r2SCAN, on the structure from HSEsol gives SnGa₄S₄ in Pa3̄ an ε_∞ (r2SCAN) of 7.53.
r2SCAN, on the structure from HSE06 predicts that Ti₂La₃Ge₄N₁₁ in P4bm has an ε_∞ (r2SCAN) of 6.01.
r2SCAN, on the structure from r2SCAN+rVV10 predicts that PbMo4Re2Se8 in P-1 has an ε_∞ (r2SCAN) of 15.51.
r2SCAN, on the structure from HSE06 predicts that TaNS in R3̄m has an ε_∞ (r2SCAN) of 8.76.
r2SCAN, on the structure from HSEsol gives AgAu4I5 in C2221 an ε_∞ (r2SCAN) of 5.44.
r2SCAN, on the structure from HSE06 predicts that orthorhombic Ti₃Bi₄O₁₂ in Aea2 has an ε_∞ (r2SCAN) of 6.08.
r2SCAN, on the structure from HSEsol gives Ga4GeSe4 in Pa-3 an ε_∞ (r2SCAN) of 8.83.
r2SCAN, on the structure from HSEsol gives CaNaBr₅ in Pnma an ε_∞ (r2SCAN) of 3.67.
r2SCAN, on the structure from HSEsol gives pyrite-type MgTe2 in Pa-3 an ε_∞ (r2SCAN) of 8.74.